| Crystal | Symmetry | Functional | Remark | Energy of mixing from ZrSnH3 and ZrPbH3 in the Cmcm structure [meV/atom] |
|---|---|---|---|---|
| H6PbSnZr2 | Amm2 | GGA-PBEsol | doubtful: it includes the strain energy of another functional's geometry | 3.580 |